DFT results

1. first intermediate in the aqueous oxidation of the Si-Ge bond of SiH2(OH)-GeH3 (a cluster model of SiGe) by H2O2 with F⁻, 3 further explicit waters, etchant at 1 mol/L, its parts already together, multistep oxidation; at this point: adduct: B3LYP-D4/C-PCM Si-Ge bond distance (bond to the leaving group) 2.413 Å
2. hydrogenated silicon-rich silicon nitride (SRN, a-SiN:H, H atomic fraction 13%) represented by Si52N56H16, reaction Si-Si + NH3 → Si-NH2 + H-Si of one molecule with one Si-Si bond, reacting bond 2.43 Å long, chosen for a low transition-state energy, attacked atom Si bonded to 3 N and 1 Si, leaving atom Si bonded to 1 H, 2 N and 1 Si, angles 106°, 110° and 117° to the bond: PBE0-D3(BJ) on r²SCAN+rVV10 geometries (remark: barely checked against measurements; the glass is a bond-switching model; other bonds change too; probably about 0.2 eV too low, to judge by coupled cluster on molecules; the highest of 2 saddles; leaves out any barrier to the bond's final parting; a higher saddle may lie on the way) barrier height ΔE‡ relative to the infinitely separated molecule and glass 1.03 eV, E_act with respect to the molecule's most favorable state next to the bond 1.51 eV
3. bilayer of H-MoSeTe (Se-Mo-Te from the bottom) on H-MoSeTe (Te-Mo-Se from the bottom) sliding from AbA BcB to AbA CaC stacking, stacking notation starts at the bottom, capitals mark anions: rev-vdW-DF2 (remark: not checked against measurements; sensitive to the choice of valence shells) energy per unit area required to separate the layers 23.23 meV/Å², sliding barrier ΔE 20.79 meV per unit cell, interlayer sliding barrier per unit area 2.066 meV/Å², maximum interlayer shear stress 532 MPa
4. amorphous In-Zn-O with In:Zn = 1:2, In atom (bonded to 6 O; 2.40 Å from the defect) at an O vacancy holding two H (charge +2; as one H on metal and a hydroxyl; the missing O was bonded to 1 In and 3 Zn; nearest metals Zn at 1.7 Å, In at 1.9 Å, Zn at 2.2 Å, Zn at 2.7 Å and In at 3.3 Å): r2SCAN meta-GGA (remark: such values missed their lab check, which had only other elements; a learned potential made the glass) indium-115 quadrupolar coupling C_Q -81 MHz, electric field gradient asymmetry parameter 0.88
5. a single Fe adatom on bare Si(100), with buckled dimers (p(2×2)), unreacted with the surface: r²SCAN+rVV10 (remark: this method missed its lab check; an atom lies within the surface; the intact adatom is only metastable) binding energy relative to the free atom (positive = bound) 3.72 eV
6. β-Si3N4 (0001) slab with 6.0 surface NH2 and 6.0 surface NH per square nanometer, etch step (*N)2(*NH)Si(NH2) + HI(g) → (*N)2(*NH)SiI + NH3(g) (HI replacing NH2), in-plane supercell area: 1.50 nm2: r²SCAN+rVV10 (remark: a proton is already shared or passed in the adsorbed state) zero-point energy contribution to the adsorption energy prior to reaction 0.19 eV
7. α-Ga2O3 (R-3c) doped with Si on 1.56% of the Ga sites (6.5×10²⁰ cm⁻³), periodic dopants in the neutral charge state, lattice vectors of the r2SCAN-relaxed undoped host, spin-orbit effects omitted: LAK on r²SCAN geometries (remark: not checked against measurements) E_F relative to the CB edge (undoped host, rigid bands, equal number of added electrons) 0.864 eV, rigid-band density of states at the Fermi level of the undoped host at the same electron concentration 1.3e+21 per eV per cm³
8. wurtzite ZnO with Li on 4.17% of the cation sites and Y on 4.17% of the cation sites, stress-free, one quasi-random Zn44Li2Y2O48 cell, uniform polarization reversal through the layered hexagonal structure: r²SCAN+rVV10 mean distance moved by the anions relative to the cations 1.208 Å, effective charge of an anion over its travel -2.00 e
9. amorphous In-Ga-O with In:Ga = 3:1, O atom (bonded to 3 In and 1 Ga at 1.94 to 2.34 Å), non-defective cell, melt-quench realization 8: r²SCAN with semicore states (remark: such values missed their lab check; a learned potential made the glass) oxygen-17 quadrupolar coupling C_Q 2.82 MHz
10. reaction Ir(CH2CHCHCH2)(Cp)* + O* → Ir(CH2CHCCH2)(Cp)* + OH* on Ir(111) precovered with 7.4 O per nm², periodic surface cell of 1.61 square nanometres: r²SCAN+rVV10//rev-vdW-DF2 (remark: the same calculation in rev-vdW-DF2 missed its lab check on clean surfaces' barriers; the barrier may be too high, as the path starts above the reactants' lowest state; a lower path, on which other bonds change too, may exist; the clean surface's cell may differ in width; the clean surface's value is doubtful) ΔΔE_TS (covered − clean, each vs. gas phase) 1.68 eV
11. monoclinic HfO2(010) between TiN(001) electrodes with 3.7 more O per nm², Ti atom (bonded to 1 H at 1.97 Å and 5 N at 2.02 to 2.17 Å; bonded to the added H; 4.1 Å into the electrode from the electrode's other outer plane) at interstitial H (2.7 Å into the electrode from the electrode's outer plane) in a stack: r²SCAN ΔSCF (remark: atoms' shifts narrowly missed their lab check; one small model of the interface) Ti 2p core-level shift relative to the same atom in the defect-free structure -0.18 eV
12. zircon-type HfSiO4, point defect Zn_Hf, overall spin moment 1 μB when the defect charge is -1, 0 μB when it is -2: HSE06 hybrid DFT (remark: one charge is never the lowest (negative U)) charge-state transition level (-/2-) referenced to the VBM 1.06 eV, charge-state transition level (-/2-) under the CBM 6.18 eV
13. N-on-O substitution near the SiO2/polar Al0.25Ga0.75N interfaces, interface 2: N-polar Al0.25Ga0.75N (000-1) vs. amorphous SiO2, site 2.1 Å inside the SiO2, bonded to 1 Ga + 1 Si: HSE06 hybrid DFT (remark: one site in one model; this method missed its lab check) effective electron correlation energy, U_eff, of the defect in charge state +1 0.80 eV, effective electron correlation energy, U_eff, of the defect in charge state 0 0.55 eV
14. initially bare amorphous HfO2 surface with O replaced by 2 Br (2.5 per nm²), recoil ejection of HfBr from the surface, single trajectory, E_recoil = 20.29 eV, HfBr with its bridging ligands kicked collectively along the outward normal, 3 Hf–O + 3 Hf–Br + 1 Br–Hf bonds to the surface, Hf depth 1.62 Å below the top atom, cell area 1.19 nm², 0 K, leaving fragment = kicked atoms + ligands still attached − any lost: r²SCAN molecular dynamics (remark: a learned potential made the glass) sum of the atomic-sphere magnetic moments of the departing fragment at 14.57 fs 0.00 μB, sum of the atomic-sphere magnetic moments of the departing fragment at 29.11 fs 0.00 μB, sum of the atomic-sphere magnetic moments of the departing fragment at 44.16 fs 0.00 μB, sum of the atomic-sphere magnetic moments of the departing fragment at 62.25 fs 0.00 μB, sum of the atomic-sphere magnetic moments of the departing fragment at 80.79 fs 0.00 μB, sum of the atomic-sphere magnetic moments of the departing fragment at 104.98 fs 0.00 μB
15. Ta (Im-3m, No. 229), W randomly substituted for Ta, c = 12.0/100 per lattice site: r²SCAN on PBEsol geometries approximate Ta share of the projected DOS at the Fermi level 92 %, approximate W share of the projected DOS at the Fermi level 8 %
16. the aqueous cleavage of the Ga-O bond of Ga(OH)2(H2O)-OIn(OH)2(H2O) (a cluster model of an oxide of In, Ga, Zn or Sn, such as IGZO or ITO) by H3PO4, 3 further explicit waters, etchant at 1 mol/L, a path on which the metal first binds the new group: ωB97M-V/C-PCM//B3LYP-D4 (remark: this method missed its lab check; includes the metal's uptake of water; the metal may hold too few waters; forms with a further bridge, which can be much lower, were left out) ΔG(separated reactants → reactant complex) at 25 °C -94.0 kJ mol⁻¹, ΔG_TS1 referenced to the separate reactants (Ga–O bond making and H transfer, T = 25 °C) -83.3 kJ mol⁻¹, free energy at 25 °C of the intermediate with the bond unbroken and a new non-aqua ligand on the metal centre, relative to the isolated reactants -107.8 kJ mol⁻¹, relative free energy of TS2 at 25 °C (Ga-O cleavage, separated reactants taken as zero) -69.3 kJ mol⁻¹, ΔG_PC relative to isolated reactants (T = 25 °C) -87.6 kJ mol⁻¹
17. decomposition of SiH3CH3* to SiH2CH3* + H* over silicon-terminated TaSi2(10-12) with preadsorbed fluorine (15.7 atoms/nm²), periodic surface cell of 1.53 square nanometres: harmonic transition-state theory on RPBE//rev-vdW-DF2 (remark: the surface itself rearranges; the layer rearranges into a lower form than its reference; the layer has a lower arrangement that the search missed; counts from the reactant's rearranged layer; the search may have missed a lower arrangement of the layer; may include a further rebuilding of the surface; the reactant is unbound in this method, so this means little) decadic logarithm of the forward rate coefficient in s⁻¹ at 200 °C 6.5, decadic logarithm of the forward rate coefficient in s⁻¹ at 300 °C 7.6, decadic logarithm of the forward rate coefficient in s⁻¹ at 400 °C 8.4
18. m-ZrO2, point defect C_i, net magnetization 1 μB (q = -1), 0 μB (q = -2), metastable geometry for q = -2: HISS (remark: one charge is never the lowest (negative U); this method missed its lab check) charge-state transition level (-/2-) referenced to the VBM 4.38 eV, charge-state transition level (-/2-) under the CBM 1.76 eV
19. RhAl (Pm-3m, No. 221), Cd solute, chemical potentials bounded by the elemental phases or spontaneous vacancy formation, competing compounds not considered: PBEsol on r²SCAN geometries (remark: the same calculation in r2SCAN missed its lab check) Q (V_Al mechanism, equilibrium, Rh-rich, from the most stable site) 2.30 eV, equilibrium activation energy for diffusion by the Al vacancy mechanism, relative to its most stable site (Al-rich limit) 4.26 eV
20. interstitial H in amorphous In-Si-Zn oxide (In:Si:Zn = 3:1:2), charge -1, as a hydroxyl whose O is bonded to Si at 1.68 Å, Zn at 1.98 Å, with the next O 1.54 Å from H: r2SCAN meta-GGA (remark: a learned potential made the glass; this method's wavenumbers just missed their lab check) harmonic vibrational frequency of the O-H stretch 2937 cm⁻¹, O–H distance 1.005 Å, q_Bader(H) 0.65 e
21. CH3NCH2 adsorbed on CoSi2(110) exposing both Co and Si atoms: detailed balance with unit sticking on rev-vdW-DF2 (remark: this method missed its lab check on binding energies) lg(k_des/s⁻¹) at T = 200 °C -1.8, lg(k_des/s⁻¹) at T = 300 °C 1.5, lg(k_des/s⁻¹) at T = 400 °C 3.9
22. CaO (Fm-3m), cleavage on the (100) plane, cut between atomic planes 2.40 Å apart, with Ca and O outermost on both sides: r2SCAN meta-GGA (remark: on a k-mesh that may miss the band edges) computed energy gap E_g after rigid separation to a large distance 3.51 eV
23. NiF2(110) facet, reaction Ni* + F* + H(Me2amd)(g) → Ni(Me2amd)* + HF(g) (Me2amd = N,N'-dimethylacetamidinate) at a top Ni atom (originally bonded to 5 F), in-plane supercell area: 1.20 nm2: HSE06-D3(BJ)//r²SCAN+rVV10 (remark: not checked against measurements) ligand-uptake reaction energy -0.74 eV
24. slab of GaN(0001) passivated with NH2 on ¾ of its uppermost Ga atoms and NH3 on the remaining ¼, at an added HCl coverage of 1.0 per nm², removal of one surface atom as NH3(g), in-plane supercell area: 1.05 nm2: r²SCAN+rVV10 (remark: not checked against measurements; a rebuilt layer, which a real surface needn't reach; an upper bound; the polar slab has an unscreened field) removal energy at the easiest site found, with any ligands taken from the surface 1.19 eV